Computed values

According to HSE, interstitial C next to interstitial C in 4H-SiC in P63mc (4H polytype, charge +1, spin 1/2, about Cs symmetry) has a net spin magnetization summed over all C sites of 0.79 electrons and a net spin magnetization summed over all Si sites of 0.21 electrons.

At the LAK on r2SCAN geometries level, an O atom (bonded to 2 In and 1 Zn; 2.36 Å from the defect) at interstitial H (charge +1; as a hydroxyl; nearest metals In at 2.3 Å, Zn at 2.5 Å, In at 2.6 Å, Zn at 3.0 Å and In at 3.1 Å) in amorphous In-Ga-Zn oxide (In:Ga:Zn = 2:1:3) (remark: such values missed their lab check; a learned potential made the glass) shows a C_Q (e²qQ/h) of ¹⁷O of 4.34 MHz.

According to PBEsol on r2SCAN+rVV10 geometries, a tetragonal P4mm BaTiO₃(001) slab between two TiC(001) contacts held at the same potential (16 cation planes thick, ending in TiO2 below and BaO above, rock-salt TiC strained to fit the film, abrupt single-domain model, polarized toward the top interface) (remark: not checked against measurements; the electrode is strained by up to 8.2%; a band edge may be pinned at the Fermi level) has an out-of-plane electric field Ez inside the film (negative if antiparallel to P) of -1.4 MV/cm.

According to HSE06 on r2SCAN geometries, an O atom (bonded to 1 Ga and 2 Zn; 3.21 Å from the defect) at interstitial H (charge -1; as H on metal; nearest metals Zn at 1.7 Å, Zn at 1.8 Å, Zn at 2.6 Å, Zn at 3.3 Å and Zn at 3.3 Å) in amorphous Ga-Zn oxide (Ga:Zn = 1:5) (remark: such values missed their lab check; a learned potential made the glass; usually not the lowest form at this charge) has a C_Q (e²qQ/h) of ¹⁷O of 4.77 MHz.

At the rev-vdW-DF2 on r2SCAN+rVV10 geometries level, one Ti atom on free-standing monolayer 1H-MoSe2 with one Se vacancy in the upper face (remark: not checked against measurements; from below, a trap on the path costs more to leave) shows a penetration barrier from above, relative to the landing site of 3.53 eV and an Eb(bottom→top) through the sheet, referenced to the landing site of 0.47 eV.

According to transition-state theory on r2SCAN+rVV10, the reaction AlMe2* → AlMe* + Me* (further dissociation; following AlMe3 → AlMe2* + Me*; the grafted Al is bonded to three Ru of the surface) on uncovered Ru(0001) surface (lateral cell area of 1.01 nm²) (remark: not checked against measurements; a higher saddle may lie on the way; a ligand had already left the adsorbed group, unlike in the equation; the starting fragment isn't quite the equation's; the surface rearranged as it relaxed) has a log10(k/s⁻¹) at 100 °C of -0.4, a log10(k/s⁻¹) at 200 °C of 2.1, a log10(k/s⁻¹) at 300 °C of 3.7 and a log10(k/s⁻¹) at 400 °C of 4.8.

According to B3LYP-D4/C-PCM, OH⁻-mediated Si–N bond scission in the SiBN model cluster Si(NH₂)₃-NHBH₂ in water (explicit solvation by 3 further H2O, 1 mol dm⁻³ etchant, by an associative mechanism) (remark: this method missed its lab check; ωB97M-V's Si-N barriers are far below those from measured etch rates) has a Gibbs free energy increase at 25 °C between the two points that define the ωB97M-V barrier of 77.1 kJ mol⁻¹.

At the rev-vdW-DF2 on r2SCAN+rVV10 geometries level, the reaction Si-C + HF → Si-F + H-C of one molecule with one Si-C bond in amorphous SiOCN with 11% H (modelled as Si40O40N18C10H14) (at one 1.86 Å bond picked as typical, with the attacked Si bonded to 2 O, 1 N and 1 C, and the leaving C to 2 H and 2 Si at angles of 109°, 110° and 112° to the bond) (remark: not checked against measurements; the glass is a bond-switching model) shows a pre-reactive complex energy relative to the separated reactants (free molecule and empty glass) of -0.09 eV.

At the rev-vdW-DF2//r2SCAN+rVV10 level, the reaction Ga(NMe2)2* + F* + HNMe2(g) → Ga(NMe2)3* + HF(g) at a top Ga atom (originally bonded to 3 F and 2 O) on F-terminated β-Ga₂O₃(010) (11.6 F/nm²) (A = 1.37 nm² per surface cell) (remark: not checked against measurements; a state may be metastable; the surface is metastable, as it has a lower form) shows a ligand uptake energy (negative = exothermic) of 0.69 eV.

According to ωB97M-V//ωB97X-D3(BJ), dissociative electron attachment to gas-phase IrHCl yielding Cl⁻ and IrH (remark: not checked against measurements) has a thermochemical threshold at 0 K of -0.18 eV.

At the HSE level, Pca2₁ Hf₀.₅Zr₀.₅O₂ with 6.25% Co on cation sites, compensated by vacancies on 3.12% of O sites (no applied stress, one SQS realization with cell contents Hf₁₅Zr₁₅Co₂O₆₂) (remark: not checked against measurements) shows a computed band gap (counting any defect levels) of 4.2 eV.

According to r2SCAN + Boltzmann transport with a constant mean free path, Li2PdH2 in I4/mmm (r2SCAN structure) (remark: this method missed its lab check; so anisotropic that a polycrystal's value can lie far from the mean) has a low-field Hall coefficient R0 for H ∥ a at T = 295 K of -5.62 ×10⁻¹⁰ m³/C, a RH (ordinary, B → 0, B ∥ c, T = 295 K, negative if electron-like) of -7.10 ×10⁻¹⁰ m³/C and an ordinary ⟨RH⟩ (295 K, B → 0, orientation average) of -6.11 ×10⁻¹⁰ m³/C.

At the optB88-vdW//rev-vdW-DF2 level, MoOF₄* dissociation to MoF₄* + O* at the (321) surface of molybdenum (remark: this method puts whole depositions too far uphill) shows a reaction energy with each species adsorbed separately of -1.05 eV.

According to r2SCAN+rVV10 on rescaled r2SCAN geometries, one S atom captured by the Al monovacancy in Al₃Sc in Pm3̄m (S neighboring 8 Al and 4 Sc, vacancy creation included, reference states: S₂(g) for added S, elemental aluminum for removed Al) (remark: not checked against measurements) has a dissolution energy neglecting zero-point vibrations of -0.12 eV and an impurity solution energy after r2SCAN zero-point correction of -0.12 eV.

According to r²SCAN, a Ga atom (bonded to 5 O; 2.93 Å from the defect) at interstitial H (charge -1; as H on metal; nearest metals Zn at 1.6 Å, In at 2.1 Å, Ga at 2.3 Å, Ga at 2.9 Å and Ga at 3.0 Å) in amorphous InGaZnO₄ generated with a cooling rate of 270 K/ps (remark: such values missed their lab check; a learned potential made the glass; usually not the lowest form at this charge) has a ⁷¹Ga NMR quadrupolar coupling parameter C_Q of 18.4 MHz and a quadrupolar asymmetry of 0.61.

At the DFT-LDA level, layered hexagonal (held flat) AlN with Lu on 16.7% of the cation sites (clamped to the wurtzite phase's (0001) plane at -2% biaxial strain, one quasi-random Al40Lu8N48 cell) (remark: not checked against measurements) shows a lattice constant a of 3.125 Å and a unit-cell parameter c of 4.611 Å.

At the RPBE-D3//r2SCAN+rVV10 level, N,N'-diisopropylacetamidine adsorbed on hydroxylated α-Al2O3(0001), with 15.3 bridging OH per nm² (molecularly adsorbed at 0.73 per nm²) (remark: not checked against measurements) shows an adsorption energy (negative if bound) of -0.94 eV.

According to r2SCAN+rVV10, the reaction Cl* → Cl(g) (desorption of a radical) at a surface C atom at a step's edge on otherwise H-terminated 4H-SiC(0001) with bilayer steps (neighbouring C atom carrying H, lateral cell area 2.62 nm²) (remark: not checked against measurements) has an E_des of 3.15 eV.

According to harmonic transition-state theory on r2SCAN+rVV10//rev-vdW-DF2, the reaction Al(CH3CH(CH2)CH3)3F* → Al(CH3CH(CH2)CH3)2F* + CH3CH(CH2)CH3* on Al-terminated Al3Ta(110) (remark: the same calculation in rev-vdW-DF2 missed its lab check on barriers; the barrier may be too low, as DFT didn't follow the whole path) has a log₁₀ of the forward rate constant kf (s⁻¹) at 200 °C of 5.6, a log₁₀ of the forward rate constant kf (s⁻¹) at 300 °C of 6.8, a log₁₀ of the forward rate constant kf (s⁻¹) at 400 °C of 7.7 and a common logarithm of the rate constant of the back reaction in s⁻¹ per site, at 300 °C and unit coverages of 2.8.

At the r2SCAN-D4//rev-vdW-DF2 level, the sublimation Ti2(C6H18N4Si)2(NMe2)4(s) → Ti2(C6H18N4Si)2(NMe2)4(g) (C6H18N4Si has SMILES CN(C)[Si]([N-2])(N(C)C)N(C)C) (molecular crystal, space group P1̄, Z = 1 in the primitive cell) (remark: the same calculation in rev-vdW-DF2 missed its lab check on differences between like compounds) shows an energy of sublimation in the static-lattice approximation of 148.4 kJ mol⁻¹, a heat of sublimation at 298 K of 145.6 kJ mol⁻¹ and a D4 term of the sublimation energy excluding zero-point and thermal effects of 111.4 kJ mol⁻¹.

According to LAK on r2SCAN geometries, an In atom (bonded to 5 O; 3.32 Å from the defect) at interstitial H (charge +1; as a hydroxyl; nearest metals In at 2.7 Å, In at 2.7 Å, In at 2.8 Å, In at 3.1 Å and In at 3.3 Å) in amorphous-phase In₂O₃ (remark: such values missed their lab check, which had only other elements; a learned potential made the glass; includes a lasting rearrangement of the glass) has a QCC C_Q for In-115 of 351 MHz.

At the r2SCAN+rVV10 level, a P4mm KNbO₃(001) ferroelectric capacitor with SrO-terminated SrNbO₃(001) top and bottom electrodes in short circuit (17 cation planes thick, ending in NbO2, cubic perovskite SrNbO3 strained to fit the film, abrupt single-domain model, planes counted from the interface that the polarization points away from) (remark: not checked against measurements) shows a local density of states at the Fermi energy in cation plane 7 of 0.48 per eV per cation, a local density of states at the Fermi energy in cation plane 8 of 0.0080 per eV per cation, a local density of states at the Fermi energy in cation plane 9 of 0.76 per eV per cation, a local density of states at the Fermi energy in cation plane 10 of 0.011 per eV per cation, a local density of states at the Fermi energy in cation plane 11 of 0.97 per eV per cation and a local density of states at the Fermi energy in cation plane 12 of 0.012 per eV per cation.

At the HSE level, O at an interstitial site near the interface between (001)-oriented bixbyite In₂O₃ and an amorphous Al₂O₃ overlayer (distance to interface 2 = 1.9 Å, in a-Al₂O₃, local coordination 2 Al + 1 In at q = +2, 4 Al at q = -2) (remark: one site in one model; the glass itself may hold the carrier; the defect moves or rebonds away from this site; this method missed its lab check; includes rebonding) shows a configuration-coordinate difference ΔQ between the 0 and -2 charge states of 17.3 amu^½ Å.

According to GGA-PBEsol, a single W adatom on the Ta(110) surface alloy with 25 at.% Si in the outermost layer (remark: not checked against measurements; the adatom is metastable, as it's lower once it enters or rearranges the surface; the added element's arrangement is assumed) has an Ea for hopping along the fast-diffusion direction of 1.852 eV.